DFT results

VRuO4 (space group No. 14), (010) surface plane, 9.5 Å thin film / LDA / work function φ 5.6 eV
ordered Ga0.5Al0.5As0.5Sb0.5 (space group No. 6) / PBEsol / heat of formation -0.2 eV atom⁻¹
HfZrN (space group Pmn21), (100) surface, 8.1 Å film / r²SCAN / average DOS within approximately ±0.2 eV of the Fermi level 0.709 states/eV per atom
Cu2TlSe2 (space group No. 139), (100) surface plane, 5.7 Å thin film / PBE / work function φ 5.0 eV
ordered Ca0.5Ba0.5S (space group No. 166), (11-20) surface plane, 8.5 Å thin film / HSE06@PBE / IP 4.8 eV
Cd3SSeTe (space group No. 156), neutral interstitial Ar, supercell of 24 atoms / r²SCAN / maximum host-atom displacement 0.192 Å
ordered WTe0.25Se1.75, isolated sheet / PBE (remark: doubtful: it includes the strain energy of another functional's geometry) / alloy formation energy referenced to the corresponding WTe2 and WSe2 sheets 5.500 meV atom⁻¹
ordered Mg0.25Cd0.5Zn0.25S (space group No. 156), neutral vacant Zn site, supercell of 32 atoms / PBEsol (remark: doubtful: the moment doesn't fit the electron count, so bands are partly filled on this k-mesh) / total magnetization of the cell 1.609 μB / highest spin moment of any atom 0.241 μB